First-principles data

* Mn-Ni-Cu compound Mn2Ni3Cu (P4/mmm, tetragonal): PBEsol+DMFT largest paramagnetic-state d-shell local moment at long times 3.603 μ_B, largest instantaneous d-electron local moment 3.746 μ_B
* silver copper iron oxide AgCuFe2O4 (P-6m2, hexagonal), Cd_{Ag} center, substituted fraction x = 1/4: PBEsol+DMFT largest paramagnetic-state d-shell local moment at long times 4.738 μ_B, largest instantaneous d-electron local moment 4.763 μ_B
* strontium iron tantalum oxide Sr2FeTaO6 (P21/c, monoclinic), (010) surface plane, 5.6 Å thick film: PBEsol+DMFT (remark: not the ground state) largest paramagnetic-state d-shell local moment at long times 4.658 μ_B, largest instantaneous d-electron local moment 4.691 μ_B
* titanium vanadium niobium oxide TiV2NbO8 (Pm, monoclinic): PBEsol+DMFT largest paramagnetic-state d-shell local moment at long times 1.647 μ_B, largest instantaneous d-electron local moment 2.095 μ_B